First-principles data

We ran PBEsol on HSE06 geometries on an Al monovacancy neighboring a substitutional Mg impurity at the Al site in α-aluminum(III) oxide (charge -1, spin 1/2, about C1 symmetry, nucleus: Al with 6 O at 1.85 to 1.96 Å, 3.98 Å from the atom with the most spin) (remark: the ground state is unsure) and found that its ²⁷Al nuclear quadrupole coupling constant (NQCC) is 2.44 MHz and its integrated spin magnetization in the atom's Voronoi volume is 0.006 electrons.

We ran PBEsol on HSE06 geometries on an Al monovacancy neighboring a substitutional B impurity at the Al site in 2H-aluminium nitride (charge -2, spin 1/2, about C1 symmetry, nucleus: Al with 4 N at 1.87 to 1.92 Å, 4.29 Å from the atom with the most spin) and found that its ²⁷Al nuclear quadrupole coupling constant (NQCC) is 2.26 MHz and its integrated spin magnetization in the atom's Voronoi volume is 0.011 electrons.